Computed values

| Compound | Case | Theory | Remark | Result |
|---|---|---|---|---|
| F + Cu system (two neutral atoms in free space) | lowest electronic state found, classical scattering, repulsive part of the potential, vs. center-of-mass energy | scalar-relativistic MP2 | not checked against measurements | transport cross section at 100 eV 2.31 Å²; transport cross section at 300 eV 1.33 Å²; transport cross section at 1000 eV 0.645 Å²; transport cross section at 3000 eV 0.298 Å² |
| amorphous indium zinc oxide with an atomic In:Zn ratio of 1:3 | O atom (neighbours Zn at 1.98 Å (which has 4 O), Zn at 1.99 Å (4 O), Zn at 2.06 Å (3 O), In at 2.10 Å (5 O); 2.74 Å from the defect) at an O vacancy (charge 0; the missing O was bonded to 2 In and 2 Zn; nearest metals Zn at 1.6 Å, Zn at 1.8 Å, In at 1.9 Å, In at 2.8 Å and Zn at 2.9 Å) | LAK ΔSCF on r2SCAN geometries | not checked against measurements; a learned potential made the glass | ΔE_B(O 1s) with respect to the pristine-film O average 0.20 eV |
| clean Ru(0001) | band of the rock of CH3 bonded to N (the 2nd highest in wavenumber of 3 such; one mode per cell) at the reacting site before the step NMe2* + H* → HNMe2 (earlier: HNMe2 dissociates at a bond to H), 1.0 nm² surface cell | PBEsol | such values missed their lab check in r2SCAN+rVV10 | harmonic frequency 1060 cm^-1 |
| m-hafnium(IV) oxide | point defect B_Hf, q = -1, B relaxed off-site to a vacancy–interstitial-like geometry, no electron–phonon scattering, isotropic average | r2SCAN + T-matrix and Boltzmann transport | this method missed its lab check on dopants that give free carriers; the defect's scattering is probably a little low; the host's anharmonic force constants fit less well than usual | concentration of defects at which the phonon thermal conductivity at 300 K falls by 10% 3e+19 per cm³; concentration of defects at which the phonon thermal conductivity at 300 K falls by 50% 4.2e+20 per cm³ |